Computed values

According to DFT (PBEsol), silicon dioxide (SiO<sub>2</sub>) (Pccn) has a longest Si–X distance (X = first-shell neighbor) of 1.628 angstrom.